DFT results

r²SCAN run on Sr2RhAuAl4 [Amm2] finished: Vzz(Au) = 19.4 ×10²¹ V/m², EFG asymmetry parameter η at the Au site = 0.50, magnitude of the Au quadrupole coupling constant = 257 MHz, position of the highest-frequency peak in the gold NQR spectrum = 134 MHz